formula & space group & system & method & theoretical band gap [eV] \\
\hline
K2BrI & R-3m & - & RS-DDH & 6.22 \\
ordered In$_{0.6}$Al$_{0.4}$P$_{0.4}$Sb$_{0.6}$ & R3m, rhombohedral & biaxially strained by +3% in the (0001) plane & AM05 & 0.00 \\
ordered In$_{0.25}$Al$_{0.75}$P$_{0.5}$Sb$_{0.5}$ & R3m, rhombohedral & - & r2SCAN+D4+SOC & 0.74 \\
BaI2 & P-62m & - & PBEsol & 2.81 \\
AlIrPtSc & F$\bar{4}$3m, cubic & cell parameters taken from MgScIrPt & r2SCAN & 0.00 \\
ordered Mg$_{0.5}$Zn$_{0.5}$S$_{0.75}$Se$_{0.25}$ & P3m1, trigonal & - & HSE06 & 2.96 \\
As2Se2IBr & Pm & - & rVV10 & 0.95 \\
CoInNi$_2$Sb & P3m1, trigonal & - & HSE06 & 0.00 \\